DFT results

| Compound | Case | Theory | Remark | Result |
|---|---|---|---|---|
| interstitial N at the metastable form of the coincidence interface of Al-terminated θ-CuAl2(001) with Ta-terminated WC-type TaN(0001) | one solute atom per 1.08 nm², matched at 3:15 surface cells, rotated by 15°, TaN strained by 0.1% and -3.7% | DFT-r2SCAN | this method missed its lab check; an idealized interface, with no sites tried inside the TaN; the clean interface may be only metastable; the host has moments that may be an artifact; the conductor would break within itself first; the fracture surfaces are metastable | Rice-Wang strengthening energy per solute atom (positive = strengthening, negative = embrittling), solute remaining on the TaN surface -0.93 eV; areal change in work of separation caused by the solute (negative if embrittling), solute on the TaN fracture surface -0.14 J/m2 |
| Mg at the Σ11 (113)[1-10] symmetric tilt grain boundary in fcc Rh | one solute atom per 0.84 nm² | DFT-r2SCAN | only its sign was checked against measurements | Rice-Wang strengthening energy per solute atom (positive = strengthening, negative = embrittling), solute left at its as-cleaved site -0.63 eV; change in work of separation per unit area (solute left in its as-cleaved position) -0.12 J/m2 |